Relaxed structures from a DFT study of a Ga vacancy near the interface of pseudomorphic Al0.25Ga0.75N on GaN(0001)

They can include metastable forms and reference structures, such as a clean host or a free molecule. Learned potentials proposed many of the starting structures, and made any amorphous part.

A periodic cell (Al20Ga139N160, net moment 3 μB), relaxed in HSE06:
319
Lattice="12.7344 0 0 0 11.0283 0 0 0 25.7721" pbc="T T T"
N 3.182 1.837 0.67
N 6.366 1.84 0.715
N 9.549 1.838 0.671
N 12.732 1.839 0.716
N 1.588 4.593 0.703
N 4.776 4.594 0.714
N 7.955 4.594 0.716
N 11.142 4.594 0.716
N 3.182 7.354 0.715
N 6.366 7.352 0.672
N 9.548 7.354 0.717
N 12.732 7.352 0.67
N 1.592 10.107 0.716
N 4.772 10.107 0.716
N 7.959 10.108 0.715
N 11.138 10.108 0.716
Ga 1.595 0.921 1.338
Ga 4.769 0.922 1.338
Ga 7.962 0.922 1.339
Ga 11.136 0.922 1.339
Ga 0 3.677 1.347
Ga 3.18 3.671 1.333
Ga 9.549 3.67 1.339
Ga 1.585 6.433 1.333
Ga 4.778 6.435 1.338
Ga 7.952 6.436 1.34
Ga 11.145 6.436 1.338
Ga 6.365 9.185 1.339
Ga 12.732 9.184 1.339
Ga 6.365 3.676 1.351
Ga 3.182 9.189 1.352
Ga 9.548 9.19 1.353
N 1.592 0.92 3.295
N 4.772 0.92 3.295
N 7.959 0.92 3.296
N 11.139 0.92 3.296
N -0.001 3.676 3.3
N 3.181 3.674 3.292
N 6.365 3.676 3.303
N 9.549 3.674 3.296
N 1.588 6.433 3.292
N 4.776 6.434 3.295
N 7.955 6.434 3.296
N 11.143 6.434 3.295
N 3.182 9.19 3.303
N 6.366 9.188 3.296
N 9.549 9.19 3.304
N 12.733 9.188 3.295
Ga 3.182 1.839 3.933
Ga 6.366 1.837 3.932
Ga 9.549 1.838 3.935
Ga 12.733 1.838 3.93
Ga 1.591 4.595 3.93
Ga 4.772 4.595 3.93
Ga 7.958 4.595 3.932
Ga 11.141 4.595 3.93
Ga -0.001 7.351 3.934
Ga 3.182 7.35 3.93
Ga 6.365 7.352 3.935
Ga 9.549 7.351 3.932
Ga 1.589 10.11 3.931
Ga 4.775 10.11 3.932
Ga 7.957 10.11 3.932
Ga 11.142 10.11 3.932
N -0.001 1.838 5.887
N 3.183 1.838 5.888
N 6.366 1.838 5.888
N 9.55 1.838 5.89
N 1.591 4.595 5.886
N 4.774 4.595 5.887
N 7.958 4.595 5.888
N 11.141 4.595 5.887
N -0.001 7.352 5.889
N 3.182 7.352 5.887
N 6.366 7.352 5.89
N 9.55 7.352 5.888
N 1.59 10.11 5.888
N 4.775 10.109 5.888
N 7.958 10.11 5.888
N 11.142 10.109 5.888
Ga 1.59 0.919 6.523
Ga 4.774 0.919 6.523
Ga 7.957 0.919 6.524
Ga 11.142 0.919 6.524
Ga -0.001 3.676 6.523
Ga 3.182 3.676 6.523
Ga 6.366 3.676 6.523
Ga 9.55 3.676 6.524
Ga 1.591 6.433 6.523
Ga 4.774 6.433 6.523
Ga 7.958 6.433 6.524
Ga 11.141 6.433 6.523
Ga -0.001 9.19 6.523
Ga 3.183 9.19 6.523
Ga 6.366 9.191 6.524
Ga 9.55 9.19 6.524
N 1.591 0.919 8.478
N 4.775 0.919 8.479
N 7.958 0.919 8.479
N 11.142 0.919 8.479
N -0.001 3.676 8.481
N 3.183 3.676 8.478
N 6.366 3.676 8.481
N 9.55 3.676 8.479
N 1.591 6.433 8.478
N 4.774 6.433 8.479
N 7.958 6.433 8.479
N 11.141 6.433 8.479
N -0.001 9.191 8.478
N 3.183 9.19 8.48
N 6.367 9.191 8.479
N 9.55 9.191 8.481
Ga -0.001 1.837 9.115
Ga 3.183 1.838 9.112
Ga 6.367 1.837 9.116
Ga 9.55 1.838 9.113
Ga 1.592 4.596 9.115
Ga 4.774 4.596 9.115
Ga 7.959 4.596 9.115
Ga 11.141 4.596 9.115
Ga -0.001 7.352 9.112
Ga 3.183 7.351 9.115
Ga 6.367 7.353 9.113
Ga 9.55 7.351 9.115
Ga 1.59 10.11 9.114
Ga 4.776 10.11 9.115
Ga 7.957 10.11 9.117
Ga 11.143 10.11 9.116
N -0.001 1.835 11.072
N 3.184 1.838 11.066
N 6.367 1.835 11.072
N 9.55 1.838 11.067
N 1.594 4.596 11.072
N 4.773 4.596 11.072
N 7.961 4.597 11.072
N 11.14 4.596 11.072
N 0 7.353 11.066
N 3.183 7.35 11.071
N 6.368 7.353 11.066
N 9.55 7.351 11.072
N 1.589 10.11 11.07
N 4.778 10.111 11.072
N 7.956 10.112 11.073
N 11.144 10.111 11.072
Ga 1.593 0.919 11.708
Ga 4.774 0.92 11.71
Ga 7.961 0.921 11.712
Ga 11.139 0.92 11.71
Ga -0.001 3.676 11.697
Ga 3.184 3.674 11.708
Ga 6.368 3.676 11.698
Ga 9.55 3.674 11.71
Ga 1.589 6.435 11.708
Ga 4.778 6.435 11.707
Ga 7.957 6.435 11.711
Ga 11.143 6.435 11.707
Ga -0.001 9.189 11.71
Ga 3.183 9.191 11.698
Ga 6.367 9.188 11.711
Ga 9.55 9.191 11.7
N 0 3.676 13.646
N 6.368 3.676 13.646
N 3.183 9.192 13.645
N 9.55 9.191 13.648
N 1.622 0.934 13.667
N 4.746 0.936 13.67
N 7.989 0.938 13.673
N 11.111 0.937 13.67
N 3.184 3.641 13.669
N 9.55 3.641 13.67
N 1.561 6.452 13.668
N 4.807 6.452 13.666
N 7.929 6.451 13.671
N 11.171 6.452 13.666
N -0.001 9.157 13.67
N 6.367 9.157 13.672
Ga 0.001 1.837 14.282
Al 3.183 1.835 14.269
Ga 6.367 1.841 14.29
Al 9.551 1.839 14.276
Ga 1.591 4.595 14.278
Ga 4.779 4.596 14.282
Ga 7.957 4.595 14.289
Ga 11.142 4.597 14.282
Ga 3.186 7.355 14.282
Al 6.368 7.353 14.273
Ga 9.55 7.355 14.288
Al 12.732 7.353 14.269
Ga 1.593 10.107 14.289
Ga 4.773 10.109 14.289
Ga 7.96 10.11 14.289
Ga 11.14 10.109 14.289
N 3.18 1.833 16.162
N 9.553 1.841 16.172
N 0.005 1.87 16.236
N 6.365 1.875 16.247
N 1.565 4.58 16.242
N 4.807 4.582 16.235
N 7.93 4.579 16.245
N 11.173 4.583 16.236
N 3.188 7.386 16.235
N 6.369 7.354 16.169
N 9.55 7.389 16.245
N 12.729 7.351 16.161
N 1.621 10.087 16.247
N 4.744 10.091 16.245
N 7.989 10.095 16.246
N 11.112 10.093 16.246
Ga 1.599 0.92 16.847
Ga 4.764 0.924 16.849
Ga 7.966 0.927 16.85
Al 0.007 3.68 16.823
Ga 3.177 3.671 16.832
Al 6.365 3.679 16.845
Ga 1.585 6.429 16.831
Ga 4.783 6.438 16.843
Ga 7.952 6.438 16.847
Ga 11.149 6.438 16.846
Al 3.183 9.186 16.845
Ga 6.367 9.184 16.847
Al 9.55 9.193 16.844
Ga 12.732 9.178 16.849
Ga 11.139 0.927 16.851
Ga 9.555 3.672 16.851
N 3.362 3.531 18.744
N 12.581 3.587 18.688
N 6.375 3.68 18.738
N 1.555 6.661 18.743
N 3.191 9.193 18.739
N 9.545 9.192 18.738
N 1.623 0.922 18.808
N 4.75 0.925 18.808
N 7.992 0.942 18.808
N 11.108 0.935 18.809
N 9.546 3.645 18.809
N 4.816 6.457 18.804
N 7.925 6.453 18.806
N 11.161 6.457 18.807
N 6.372 9.152 18.806
N 12.72 9.16 18.808
Ga 0.015 1.828 19.43
Al 3.177 1.796 19.428
Ga 6.365 1.849 19.41
Al 9.553 1.844 19.41
Ga 4.797 4.613 19.425
Ga 7.953 4.595 19.413
Ga 11.143 4.613 19.43
Ga 3.211 7.36 19.426
Al 6.373 7.356 19.411
Ga 9.54 7.365 19.413
Al 12.693 7.365 19.429
Ga 1.595 10.09 19.412
Ga 4.776 10.099 19.414
Ga 7.964 10.111 19.411
Ga 11.125 10.11 19.414
N 3.182 1.824 21.308
N 9.548 1.839 21.302
N 6.366 7.352 21.302
N 12.721 7.357 21.308
N 6.365 1.876 21.37
N 12.73 1.863 21.378
N 4.815 4.581 21.373
N 7.924 4.578 21.372
N 11.162 4.58 21.378
N 3.19 7.394 21.373
N 9.546 7.39 21.372
N 1.622 10.087 21.372
N 4.745 10.088 21.372
N 7.989 10.091 21.37
N 11.104 10.089 21.372
N 1.558 4.576 21.546
Ga 1.596 0.918 21.984
Ga 4.772 0.919 21.978
Ga 7.964 0.924 21.973
Ga 11.127 0.919 21.978
Ga 3.199 3.657 21.955
Al 6.369 3.675 21.977
Ga 9.542 3.667 21.978
Al 12.708 3.661 21.967
Ga 4.784 6.438 21.983
Ga 7.949 6.438 21.977
Ga 11.143 6.438 21.985
Ga 1.583 6.456 21.956
Al 3.184 9.193 21.978
Ga 6.367 9.18 21.976
Al 9.546 9.19 21.977
Ga 12.729 9.186 21.979
N 1.624 0.937 23.936
N 4.741 0.936 23.933
N 7.991 0.938 23.931
N 11.103 0.937 23.933
N 3.189 3.632 23.928
N 9.546 3.636 23.933
N 6.367 3.675 23.87
N 12.722 3.67 23.869
N 1.555 6.461 23.929
N 4.809 6.453 23.935
N 7.922 6.452 23.933
N 11.173 6.453 23.937
N 6.366 9.149 23.933
N 3.182 9.191 23.87
N 9.547 9.189 23.871
N 12.73 9.152 23.934
Al 3.183 1.836 24.543
Ga 6.366 1.843 24.535
Al 9.547 1.837 24.544
Ga 12.73 1.84 24.536
Ga 1.585 4.592 24.514
Ga 4.778 4.591 24.534
Ga 7.952 4.593 24.536
Ga 11.142 4.592 24.536
Ga 3.181 7.358 24.534
Al 6.366 7.352 24.546
Ga 9.547 7.358 24.537
Al 12.732 7.353 24.543
Ga 1.594 10.105 24.537
Ga 4.77 10.105 24.536
Ga 7.961 10.107 24.535
Ga 11.134 10.106 24.536

A periodic cell (Al20Ga139N160, net moment 1 μB), relaxed in HSE06:
319
Lattice="12.7344 0 0 0 11.0283 0 0 0 25.7721" pbc="T T T"
N 3.181 1.835 0.672
N 6.364 1.839 0.715
N 9.547 1.837 0.669
N 12.731 1.838 0.715
N 1.587 4.593 0.708
N 4.775 4.593 0.718
N 7.954 4.593 0.715
N 11.14 4.593 0.715
N 3.181 7.353 0.718
N 6.364 7.351 0.672
N 9.547 7.353 0.716
N 12.73 7.351 0.672
N 1.591 10.106 0.716
N 4.771 10.107 0.716
N 7.957 10.107 0.714
N 11.137 10.106 0.715
Ga 1.593 0.92 1.339
Ga 4.768 0.92 1.34
Ga 7.961 0.92 1.338
Ga 11.133 0.92 1.338
Ga 3.179 3.669 1.337
Ga 9.547 3.668 1.338
Ga 12.731 3.675 1.349
Ga 1.583 6.434 1.337
Ga 4.778 6.435 1.341
Ga 7.951 6.434 1.34
Ga 11.143 6.434 1.339
Ga 6.365 9.184 1.34
Ga 12.73 9.184 1.34
Ga 6.365 3.674 1.353
Ga 3.18 9.19 1.354
Ga 9.547 9.189 1.352
N 1.591 0.919 3.295
N 4.771 0.919 3.295
N 7.958 0.919 3.294
N 11.138 0.919 3.294
N 3.181 3.673 3.293
N 6.365 3.675 3.304
N 9.548 3.673 3.294
N 12.732 3.675 3.3
N 1.587 6.433 3.293
N 4.775 6.433 3.296
N 7.954 6.433 3.296
N 11.142 6.433 3.295
N 3.181 9.189 3.304
N 6.365 9.187 3.296
N 9.548 9.189 3.303
N 12.732 9.187 3.295
Ga 3.181 1.837 3.935
Ga 6.365 1.836 3.933
Ga 9.548 1.837 3.935
Ga 12.732 1.836 3.931
Ga 1.59 4.594 3.932
Ga 4.772 4.594 3.932
Ga 7.958 4.595 3.933
Ga 11.139 4.594 3.931
Ga 3.181 7.35 3.932
Ga 6.365 7.351 3.936
Ga 9.548 7.35 3.932
Ga 12.732 7.351 3.935
Ga 1.588 10.109 3.933
Ga 4.774 10.109 3.933
Ga 7.956 10.109 3.933
Ga 11.141 10.109 3.932
N 3.182 1.838 5.889
N 6.366 1.837 5.888
N 9.549 1.837 5.889
N 12.733 1.837 5.886
N 1.591 4.595 5.887
N 4.774 4.595 5.888
N 7.958 4.595 5.888
N 11.141 4.595 5.886
N 3.182 7.351 5.888
N 6.366 7.352 5.89
N 9.549 7.351 5.888
N 12.733 7.352 5.888
N 1.59 10.109 5.888
N 4.774 10.109 5.888
N 7.957 10.109 5.888
N 11.141 10.109 5.887
Ga 1.59 0.919 6.524
Ga 4.774 0.918 6.524
Ga 7.957 0.918 6.525
Ga 11.141 0.918 6.524
Ga 3.182 3.676 6.524
Ga 6.366 3.676 6.524
Ga 9.549 3.676 6.524
Ga 12.733 3.676 6.523
Ga 1.59 6.432 6.524
Ga 4.773 6.432 6.524
Ga 7.958 6.432 6.524
Ga 11.141 6.432 6.524
Ga 3.182 9.19 6.524
Ga 6.366 9.19 6.525
Ga 9.549 9.19 6.524
Ga 12.732 9.19 6.524
N 1.591 0.919 8.478
N 4.775 0.919 8.479
N 7.958 0.919 8.479
N 11.142 0.919 8.478
N -0.001 3.676 8.48
N 3.183 3.676 8.478
N 6.367 3.676 8.481
N 9.55 3.676 8.478
N 1.591 6.433 8.478
N 4.774 6.433 8.479
N 7.959 6.433 8.478
N 11.141 6.433 8.478
N 3.183 9.19 8.48
N 6.367 9.191 8.479
N 9.55 9.19 8.481
N 12.733 9.19 8.478
Ga -0.001 1.837 9.115
Ga 3.183 1.838 9.113
Ga 6.367 1.836 9.116
Ga 9.55 1.838 9.114
Ga 1.592 4.596 9.115
Ga 4.774 4.595 9.116
Ga 7.96 4.596 9.116
Ga 11.14 4.596 9.115
Ga -0.001 7.352 9.113
Ga 3.183 7.351 9.115
Ga 6.367 7.352 9.113
Ga 9.55 7.351 9.116
Ga 1.589 10.11 9.115
Ga 4.776 10.11 9.116
Ga 7.957 10.11 9.117
Ga 11.143 10.11 9.116
N -0.001 1.835 11.07
N 3.184 1.838 11.066
N 6.368 1.835 11.072
N 9.551 1.839 11.067
N 1.594 4.597 11.071
N 4.774 4.596 11.072
N 7.963 4.597 11.071
N 11.14 4.596 11.07
N -0.001 7.353 11.066
N 3.183 7.35 11.071
N 6.369 7.353 11.066
N 9.55 7.351 11.071
N 1.589 10.111 11.069
N 4.778 10.111 11.071
N 7.957 10.112 11.073
N 11.144 10.112 11.071
Ga 1.592 0.92 11.709
Ga 4.775 0.92 11.709
Ga 7.962 0.921 11.713
Ga 11.14 0.921 11.712
Ga -0.001 3.676 11.698
Ga 3.183 3.674 11.708
Ga 6.369 3.676 11.698
Ga 9.552 3.674 11.712
Ga 1.589 6.435 11.708
Ga 4.779 6.435 11.706
Ga 7.958 6.434 11.711
Ga 11.143 6.434 11.709
Ga -0.001 9.19 11.709
Ga 3.183 9.192 11.697
Ga 6.368 9.189 11.711
Ga 9.551 9.191 11.7
N 0 3.676 13.642
N 6.371 3.676 13.645
N 3.183 9.193 13.644
N 9.551 9.191 13.648
N 1.621 0.935 13.666
N 4.748 0.935 13.668
N 7.991 0.938 13.673
N 11.113 0.938 13.67
N 3.185 3.641 13.669
N 9.553 3.642 13.67
N 1.561 6.452 13.669
N 4.808 6.453 13.665
N 7.93 6.451 13.671
N 11.171 6.451 13.665
N 6.368 9.156 13.671
N 12.733 9.158 13.668
Ga 0.001 1.843 14.293
Al 3.183 1.833 14.265
Ga 6.369 1.84 14.288
Al 9.554 1.841 14.278
Ga 1.586 4.592 14.28
Ga 4.782 4.596 14.277
Ga 7.962 4.594 14.29
Ga 11.147 4.595 14.293
Ga 3.187 7.356 14.276
Al 6.37 7.353 14.272
Ga 9.552 7.355 14.288
Al 12.729 7.355 14.265
Ga 1.591 10.109 14.287
Ga 4.774 10.108 14.286
Ga 7.962 10.11 14.289
Ga 11.14 10.113 14.29
N 3.182 1.83 16.157
N 9.554 1.841 16.172
N 0.007 1.873 16.24
N 6.366 1.874 16.246
N 1.565 4.579 16.242
N 4.811 4.582 16.232
N 7.931 4.578 16.245
N 11.178 4.583 16.239
N 3.189 7.388 16.232
N 6.369 7.354 16.168
N 9.549 7.39 16.244
N 12.726 7.354 16.157
N 1.62 10.087 16.245
N 4.745 10.091 16.244
N 7.989 10.095 16.246
N 11.111 10.095 16.245
Ga 1.593 0.922 16.848
Ga 4.766 0.923 16.843
Ga 7.971 0.928 16.849
Ga 3.176 3.67 16.803
Al 6.369 3.678 16.84
Ga 1.581 6.429 16.802
Ga 4.784 6.438 16.835
Ga 7.954 6.436 16.846
Ga 11.147 6.433 16.848
Al 3.182 9.188 16.84
Ga 6.369 9.183 16.845
Al 9.55 9.192 16.845
Ga 12.729 9.18 16.844
Ga 11.143 0.932 16.859
Al 0.005 3.678 16.901
Ga 9.563 3.672 16.859
N 3.404 3.508 18.723
N 12.673 3.639 18.728
N 6.372 3.677 18.737
N 1.555 6.708 18.723
N 3.186 9.197 18.738
N 9.542 9.185 18.739
N 1.617 0.922 18.808
N 4.75 0.923 18.806
N 7.989 0.938 18.808
N 11.103 0.927 18.813
N 9.537 3.643 18.812
N 4.814 6.457 18.803
N 7.92 6.45 18.805
N 11.157 6.452 18.807
N 6.369 9.15 18.805
N 12.718 9.16 18.806
Al 3.172 1.773 19.425
Ga 6.368 1.846 19.408
Al 9.555 1.844 19.404
Ga 0.005 1.89 19.401
Ga 4.819 4.621 19.428
Ga 7.963 4.591 19.41
Ga 11.193 4.574 19.401
Ga 3.226 7.377 19.428
Al 6.376 7.356 19.409
Ga 9.541 7.355 19.41
Al 12.669 7.373 19.427
Ga 1.585 10.099 19.409
Ga 4.778 10.099 19.41
Ga 7.966 10.108 19.408
Ga 11.12 10.116 19.409
N 3.179 1.825 21.305
N 9.544 1.837 21.301
N 6.362 7.351 21.301
N 12.72 7.353 21.306
N 6.362 1.875 21.37
N 12.726 1.86 21.375
N 4.812 4.58 21.374
N 7.919 4.578 21.371
N 11.158 4.577 21.376
N 3.189 7.393 21.374
N 9.544 7.387 21.372
N 1.619 10.085 21.372
N 4.743 10.087 21.37
N 7.986 10.089 21.37
N 11.101 10.084 21.372
N 1.563 4.578 21.623
Ga 1.584 0.918 21.978
Ga 4.772 0.915 21.977
Ga 7.964 0.922 21.971
Ga 11.126 0.916 21.969
Ga 3.224 3.639 21.978
Al 12.681 3.645 21.969
Al 6.373 3.673 21.978
Ga 9.541 3.666 21.969
Ga 4.785 6.439 21.988
Ga 7.948 6.435 21.975
Ga 11.137 6.428 21.979
Ga 1.579 6.487 21.979
Al 3.182 9.198 21.979
Ga 6.367 9.18 21.975
Al 9.544 9.186 21.975
Ga 12.723 9.188 21.977
N 1.623 0.935 23.934
N 4.739 0.935 23.932
N 7.988 0.937 23.93
N 11.102 0.935 23.93
N 3.188 3.63 23.937
N 9.544 3.634 23.931
N 6.364 3.674 23.87
N 12.723 3.67 23.871
N 1.554 6.461 23.937
N 4.807 6.452 23.938
N 7.92 6.451 23.933
N 11.171 6.452 23.935
N 6.364 9.148 23.932
N 3.181 9.189 23.87
N 9.545 9.188 23.869
N 12.729 9.15 23.933
Al 3.181 1.83 24.547
Ga 6.365 1.841 24.535
Al 9.546 1.836 24.541
Ga 12.728 1.836 24.534
Ga 1.581 4.589 24.525
Ga 4.781 4.591 24.541
Ga 7.952 4.591 24.535
Ga 11.138 4.592 24.535
Ga 3.183 7.359 24.541
Al 6.366 7.352 24.547
Ga 9.545 7.356 24.535
Al 12.725 7.354 24.547
Ga 1.592 10.104 24.536
Ga 4.769 10.104 24.536
Ga 7.96 10.106 24.534
Ga 11.131 10.106 24.534

A periodic cell (Al20Ga139N160, charge -1, net moment 2 μB), relaxed in HSE06:
319
Lattice="12.7344 0 0 0 11.0283 0 0 0 25.7721" pbc="T T T"
N 0 1.839 0.716
N 3.184 1.837 0.667
N 6.368 1.841 0.713
N 9.55 1.839 0.67
N 1.589 4.594 0.702
N 4.778 4.594 0.71
N 7.957 4.595 0.714
N 11.143 4.595 0.717
N 3.184 7.354 0.71
N 6.367 7.352 0.669
N 9.55 7.356 0.716
N 12.733 7.353 0.668
N 1.594 10.108 0.713
N 4.774 10.108 0.713
N 7.961 10.109 0.714
N 11.139 10.109 0.715
Ga 1.598 0.921 1.332
Ga 4.771 0.922 1.331
Ga 7.963 0.922 1.334
Ga 11.137 0.922 1.335
Ga 0.002 3.677 1.342
Ga 3.183 3.671 1.326
Ga 6.366 3.676 1.345
Ga 9.549 3.671 1.335
Ga 1.587 6.435 1.326
Ga 4.779 6.435 1.33
Ga 7.953 6.436 1.334
Ga 11.147 6.438 1.334
Ga 0 9.185 1.333
Ga 3.184 9.189 1.344
Ga 6.367 9.185 1.332
Ga 9.55 9.191 1.348
N 1.593 0.92 3.292
N 4.773 0.92 3.291
N 7.96 0.92 3.293
N 11.14 0.92 3.294
N 0 3.676 3.298
N 3.183 3.674 3.288
N 6.366 3.676 3.3
N 9.55 3.674 3.294
N 1.589 6.434 3.288
N 4.776 6.434 3.29
N 7.956 6.434 3.293
N 11.143 6.435 3.293
N -0.001 9.188 3.292
N 3.183 9.19 3.299
N 6.367 9.188 3.292
N 9.55 9.191 3.302
Ga 0 1.838 3.927
Ga 3.183 1.839 3.929
Ga 6.366 1.837 3.928
Ga 9.55 1.838 3.933
Ga 1.593 4.596 3.926
Ga 4.773 4.596 3.926
Ga 7.959 4.596 3.929
Ga 11.142 4.596 3.927
Ga 0 7.352 3.93
Ga 3.183 7.351 3.925
Ga 6.366 7.352 3.931
Ga 9.55 7.351 3.929
Ga 1.591 10.11 3.927
Ga 4.776 10.11 3.927
Ga 7.957 10.11 3.929
Ga 11.143 10.11 3.929
N -0.001 1.838 5.884
N 3.183 1.838 5.885
N 6.366 1.838 5.884
N 9.55 1.838 5.888
N 1.591 4.595 5.883
N 4.774 4.595 5.883
N 7.958 4.595 5.885
N 11.141 4.595 5.884
N -0.001 7.352 5.885
N 3.183 7.352 5.883
N 6.366 7.352 5.886
N 9.55 7.352 5.885
N 1.591 10.109 5.884
N 4.775 10.109 5.884
N 7.958 10.109 5.885
N 11.142 10.109 5.885
Ga 1.591 0.919 6.522
Ga 4.775 0.919 6.522
Ga 7.957 0.919 6.523
Ga 11.142 0.919 6.523
Ga -0.001 3.676 6.522
Ga 3.183 3.676 6.521
Ga 6.366 3.676 6.522
Ga 9.55 3.677 6.523
Ga 1.592 6.433 6.521
Ga 4.774 6.433 6.521
Ga 7.958 6.433 6.523
Ga 11.142 6.433 6.523
Ga -0.001 9.19 6.522
Ga 3.183 9.19 6.521
Ga 6.366 9.191 6.523
Ga 9.55 9.19 6.523
N 1.59 0.919 8.475
N 4.775 0.918 8.475
N 7.957 0.918 8.477
N 11.142 0.919 8.477
N 3.183 3.676 8.474
N 6.366 3.676 8.478
N 9.549 3.676 8.477
N 12.733 3.676 8.477
N 1.591 6.433 8.474
N 4.774 6.433 8.475
N 7.958 6.433 8.476
N 11.141 6.433 8.476
N 3.183 9.19 8.476
N 6.366 9.19 8.476
N 9.549 9.19 8.479
N 12.733 9.19 8.475
Ga -0.001 1.837 9.118
Ga 3.183 1.838 9.114
Ga 6.366 1.837 9.118
Ga 9.549 1.838 9.115
Ga 1.592 4.596 9.117
Ga 4.773 4.596 9.117
Ga 7.958 4.596 9.118
Ga 11.141 4.595 9.118
Ga 0 7.352 9.114
Ga 3.183 7.351 9.117
Ga 6.365 7.352 9.116
Ga 9.549 7.351 9.117
Ga 1.59 10.109 9.117
Ga 4.775 10.11 9.118
Ga 7.956 10.11 9.119
Ga 11.143 10.109 9.118
N -0.001 1.835 11.071
N 3.183 1.837 11.063
N 6.366 1.835 11.07
N 9.549 1.837 11.065
N 1.593 4.596 11.067
N 4.772 4.596 11.068
N 7.959 4.596 11.07
N 11.139 4.596 11.07
N 3.183 7.349 11.068
N 9.548 7.35 11.07
N -0.001 7.352 11.062
N 6.366 7.352 11.065
N 1.589 10.109 11.068
N 4.776 10.11 11.07
N 7.955 10.111 11.072
N 11.144 10.11 11.07
Ga 1.594 0.918 11.714
Ga 4.771 0.92 11.717
Ga 7.958 0.921 11.718
Ga 11.139 0.919 11.714
Ga 0.001 3.677 11.705
Ga 3.182 3.674 11.716
Ga 6.364 3.676 11.706
Ga 9.548 3.674 11.714
Ga 1.589 6.433 11.716
Ga 4.775 6.433 11.717
Ga 7.955 6.434 11.716
Ga 11.144 6.436 11.713
Ga 0 9.187 11.716
Ga 3.182 9.188 11.705
Ga 6.365 9.187 11.717
Ga 9.549 9.19 11.705
N 0.001 3.676 13.648
N 6.364 3.675 13.646
N 3.182 9.188 13.645
N 9.548 9.191 13.648
N 1.622 0.932 13.666
N 4.744 0.935 13.67
N 7.987 0.937 13.673
N 11.109 0.935 13.669
N 3.182 3.64 13.665
N 9.547 3.641 13.668
N 1.56 6.449 13.665
N 4.804 6.45 13.666
N 7.927 6.45 13.671
N 11.17 6.453 13.665
N -0.001 9.155 13.669
N 6.365 9.155 13.671
Ga 0.002 1.835 14.285
Al 3.182 1.84 14.285
Ga 6.362 1.841 14.3
Al 9.55 1.839 14.281
Ga 1.597 4.598 14.307
Ga 4.771 4.593 14.304
Ga 7.952 4.593 14.296
Ga 11.141 4.597 14.284
Al 0.002 7.349 14.284
Ga 3.18 7.35 14.304
Al 6.362 7.35 14.281
Ga 9.549 7.354 14.295
Ga 1.594 10.104 14.3
Ga 4.769 10.107 14.299
Ga 7.957 10.109 14.296
Ga 11.142 10.106 14.297
N 3.179 1.831 16.164
N 9.552 1.842 16.174
N 0.003 1.865 16.233
N 1.565 4.578 16.247
N 4.805 4.58 16.24
N 7.928 4.578 16.246
N 11.168 4.584 16.232
N 3.185 7.382 16.24
N 6.368 7.353 16.171
N 9.547 7.39 16.247
N 12.727 7.35 16.163
N 1.62 10.084 16.249
N 4.744 10.089 16.247
N 7.987 10.096 16.248
N 11.11 10.094 16.247
N 6.364 1.874 16.25
Al 0.013 3.683 16.797
Al 9.549 9.194 16.848
Ga 1.607 0.919 16.853
Ga 4.757 0.925 16.865
Ga 7.963 0.929 16.856
Ga 11.14 0.925 16.853
Ga 3.173 3.668 16.93
Al 6.356 3.681 16.858
Ga 9.553 3.675 16.853
Ga 1.581 6.425 16.93
Ga 4.774 6.432 16.858
Ga 7.947 6.439 16.853
Ga 11.155 6.444 16.85
Ga 0.001 9.169 16.863
Al 3.183 9.176 16.859
Ga 6.362 9.18 16.855
N 12.53 3.559 18.666
N 6.394 3.683 18.745
N 3.204 9.198 18.746
N 9.543 9.198 18.74
N 1.634 0.92 18.811
N 4.767 0.9 18.818
N 7.997 0.943 18.813
N 11.107 0.945 18.811
N 3.302 3.542 18.792
N 9.554 3.652 18.812
N 4.812 6.451 18.811
N 7.929 6.457 18.811
N 11.163 6.471 18.809
N 1.534 6.596 18.792
N 6.379 9.143 18.811
N 12.705 9.185 18.817
Ga 0.031 1.805 19.427
Al 3.202 1.844 19.4
Ga 6.359 1.856 19.402
Al 9.554 1.85 19.409
Ga 4.736 4.574 19.391
Ga 7.948 4.598 19.41
Ga 11.134 4.639 19.429
Ga 3.147 7.323 19.391
Al 6.359 7.343 19.408
Al 0.017 7.361 19.401
Ga 9.545 7.371 19.41
Ga 1.606 10.084 19.401
Ga 4.777 10.09 19.412
Ga 7.961 10.111 19.409
Ga 11.126 10.115 19.411
N 3.191 1.817 21.308
N 9.552 1.844 21.304
N 6.37 7.351 21.305
N 12.719 7.368 21.309
N 0 1.865 21.378
N 6.37 1.878 21.372
N 4.821 4.58 21.372
N 7.931 4.582 21.375
N 11.167 4.585 21.379
N 3.193 7.396 21.373
N 9.548 7.394 21.375
N 1.624 10.087 21.374
N 4.752 10.085 21.379
N 7.991 10.094 21.374
N 11.101 10.096 21.377
N 1.558 4.575 21.617
Ga 3.223 3.645 21.936
Ga 1.585 6.482 21.938
Ga 1.609 0.917 21.972
Ga 4.777 0.915 21.967
Ga 7.964 0.926 21.967
Ga 11.128 0.92 21.973
Al 12.69 3.65 21.981
Al 6.37 3.679 21.966
Ga 9.542 3.671 21.973
Ga 4.779 6.435 21.962
Ga 7.95 6.44 21.971
Ga 11.15 6.449 21.976
Al 3.188 9.189 21.966
Ga 6.369 9.178 21.971
Al 9.547 9.193 21.974
Ga 12.73 9.191 21.968
N 1.626 0.938 23.935
N 4.745 0.937 23.933
N 7.995 0.94 23.931
N 11.106 0.939 23.934
N 3.191 3.631 23.926
N 9.55 3.638 23.934
N 6.37 3.676 23.868
N 12.722 3.67 23.877
N 1.555 6.462 23.927
N 4.811 6.454 23.931
N 7.925 6.454 23.934
N 11.174 6.455 23.937
N 6.37 9.15 23.934
N 3.184 9.192 23.869
N 9.549 9.191 23.872
N 12.731 9.155 23.934
Ga 0.001 1.837 24.533
Al 3.187 1.837 24.534
Ga 6.368 1.844 24.526
Al 9.55 1.839 24.54
Ga 1.592 4.595 24.508
Ga 4.78 4.593 24.521
Ga 7.953 4.594 24.529
Ga 11.141 4.597 24.534
Al 0 7.355 24.536
Ga 3.184 7.357 24.521
Al 6.366 7.351 24.538
Ga 9.548 7.359 24.531
Ga 1.597 10.105 24.527
Ga 4.772 10.106 24.526
Ga 7.962 10.108 24.529
Ga 11.137 10.107 24.53
